{"formula": "Mo2 O3", "sg": "Pbcn", "xc": "the RPA on the bulk modulus (on r2SCAN's orbitals)", "bulk modulus in the random-phase approximation [GPa]": 295}
{"formula": "B1 Ir6 Zr2", "sg": "Fm-3m", "xc": "the RPA on the bulk modulus (on r2SCAN's orbitals)", "bulk modulus in the random-phase approximation [GPa]": 287}